Computed values

When orthorhombic ordered Sn₀.₅Si₀.₅SF in Pmn2₁ is calculated with LDA, the hole mass (harmonic mean over directions) is 1.159 m_e.
We ran GGA-PBE on rhombohedral ordered InAl₀.₅Ga₀.₅O₃ in R3 (remark: doubtful) and found that its hole mass (harmonic mean over directions) is 1.889 m_e.
When an atomically thin sheet of ordered GaTe₀.₂₅Se₀.₅S₀.₂₅ is calculated with r²SCAN, the hole mass (harmonic mean over directions) is 0.232 m_e.
We ran LDA (VWN) on half-Heusler VFeSb (remark: doubtful: the gap is so narrow that the bands may be inverted) and found that its hole mass (harmonic mean over directions) is 1.074 m_e.
When LaLuAl2O6 in R32 (-1% uniaxial strain along [0001]) is calculated with GGA-PBEsol, the hole mass (harmonic mean over directions) is 0.916 m_e, the energy relative to the unstrained cell is 1.224 meV/atom and the uniaxial stress, positive in tension is -3.519 GPa.
When pyrochlore-type La₂Zr₂O₇ (+3% strain applied along the [001] axis) is calculated with GGA-PBE (remark: doubtful), the hole mass (harmonic mean over directions) is 0.819 m_e.
We ran r2SCAN+D3(BJ)-ATM+SOC on tetragonal KAgO in I4/mmm (remark: doubtful) and found that its hole mass (harmonic mean over directions) is 3.175 m_e.
We ran GGA-PBE on rhombohedral ordered In₀.₂₅Al₀.₇₅P in R3m and found that its hole mass (harmonic mean over directions) is 0.342 m_e.